DFT results

zinc-blende GaAs in No. 216, C_i, charge 0, spin 1, about Cs symmetry, nucleus: As with 4 Ga at 2.43 to 2.45 Å, 3.48 Å from the atom with the most spin, mean of 4 alike | HSE06 | ⁷⁵As NQCC: -15.5 MHz | asymmetry of the EFG tensor: 0.70 | spin density integrated over the atom's Voronoi cell: 0.029 electrons | net s-electron spin within the atom's projector augmented-wave sphere: 0.003 electrons | p-orbital spin population in the atom's PAW sphere: 0.015 electrons
c-Si, Pt_Si–As_Si center, charge -1, spin 1, about C3v symmetry, nucleus: As with 3 Si at 2.37 Å and 1 Pt at 2.42 Å, part of the defect, 2.42 Å from the atom with the most spin | r2SCAN on HSE06 geometries (remark: the ground state is unsure; sensitive to the k-mesh) | ⁷⁵As NQCC: -111 MHz | spin density integrated over the atom's Voronoi cell: 0.023 electrons
quartz (SiO2) in No. 154, Mg_Si–As_Si center, charge 0, spin 1/2, about C1 symmetry, nucleus: As with 4 O at 1.62 to 1.70 Å, part of the defect, 4.19 Å from the atom with the most spin | HSE06 (remark: HSE06, which gave the structure, may spread the hole too far) | ⁷⁵As NQCC: -91.9 MHz | asymmetry of the EFG tensor: 0.19 | spin density integrated over the atom's Voronoi cell: 0.000 electrons
monoclinic HfO2 in No. 14, As_O, charge +2, spin 1/2, on the O site with 3 Hf at a mean 2.08 Å, about C1 symmetry, nucleus: As with 1 O at 1.91 Å and 3 Hf at 2.56 to 2.83 Å, part of the defect and with the most spin | DD-PBE0 on HSE06 geometries (remark: this charge is never the stable one) | ⁷⁵As NQCC: -374 MHz | spin density integrated over the atom's Voronoi cell: 0.513 electrons
wurtzite ZnO, As_O, charge +1, spin 1, about C1 symmetry, nucleus: As with 4 Zn at 2.35 to 2.47 Å, part of the defect and with the most spin | HSE06 | ⁷⁵As NQCC: -302 MHz | asymmetry of the EFG tensor: 0.01 | spin density integrated over the atom's Voronoi cell: 1.116 electrons | net s-electron spin within the atom's projector augmented-wave sphere: 0.004 electrons | p-orbital spin population in the atom's PAW sphere: 0.646 electrons | atomic d spin population ρd (PAW sphere): 0.002 electrons